Computed values

Within PBE, TaMo5 (space group No. 65) is found to have a volume of 16.2 Å³/atom.